Calculated properties

Experiment gives SiO2 (phase not stated) a band gap of 9.0 eV (indirect). At the GGA-PBEsol level, orthorhombic tridymite (SiO2) (C2221) shows a calculated E_g of 5.59 eV.

According to HSE06@PBE, HfSiC2 (P3m1) has a calculated E_g of 1.98 eV.

At the SCAN level, an isolated sheet of In₅GaTe₄Se₂ shows a calculated E_g of 1.92 eV.

According to PBE0@PBE, LiPd₂AsO₄ (P4/nmm) has a calculated E_g of 2.68 eV.

At the GGA-PBE level, the (001) tetragonal scheelite BiVO₄ surface (I4₁/a) (t_film = 8.8 Å) shows a calculated E_g of 1.91 eV.

At the GGA-PBE level, the (010) BeZn₂S₂Se surface (Imm2) (t_film = 11.1 Å) shows a calculated E_g of 2.67 eV.

Experiment gives bulk VC (NaCl type, Fm-3m) a band gap of 0 eV (a metal, no gap). At the GGA-PBEsol level, the (112̄0) WC-type VC surface (t_film = 7.0 Å) shows a calculated E_g of 0.00 eV.

Measurements on Ga0.5In0.5As (alloy) find a band gap of 0.8 eV (polycrystal, 100 K, direct, n = 5e16 to 2.5e18 cm-3, photoconductivity). According to HSE, CuPt-ordered InGaAs2 (R3m) has a calculated E_g of 0.44 eV.